Calculations on tetragonal AlCu₂LaMg (space group I-4m2) with HSE06 yield a B_0 of 67 GPa.
With r2SCAN, we obtain for orthorhombic Y₂GeSi₂ (space group Immm) (remark: doubtful: two programs disagree under PBEsol) an avg. NN distance at the Ge site (4 neighbors) of 2.754 Å.